Q: What does r2SCAN+rVV10 give for vanadium dioxyfluoride (space group Cc, no. 9)?
A: The strongest Raman line above 50 cm⁻¹ is 178 cm⁻¹, the scattering efficiency of the strongest Raman line above 50 cm⁻¹ is 7385.6 10⁻⁹ per cm and steradian, the scattering efficiency of all the Raman lines above 50 cm⁻¹, longitudinal ones aside is 18833.1 10⁻⁹ per cm and steradian, the share of the strongest Raman line in the area of all above 50 cm⁻¹, longitudinal ones aside is 39 % and the highest vibration at Γ, without the longitudinal shift is 1040 cm⁻¹.

Task: estimate the r2SCAN, of the electrons alone, at long wavelengths result for NaMgF3 (space group Pnma).
Answer: refractive index 1.379 and birefringence 0.001
As measured, NaMgF3 (Pnma) has a refractive index of 1.364 (orthorhombic perovskite (neighborite), at 589 nm) and a size of the birefringence of 0.003 (neighborite, at 589 nm).

Task: estimate the r²SCAN result for SnSb2Te (space group R3m).
Answer: net moment 0.00 μB/atom

Q: What does r²SCAN give for K2Cd2PbAs (space group P4mm) (remark: the magnetic order is undecided)?
A: The net moment is 0.00 μB/atom.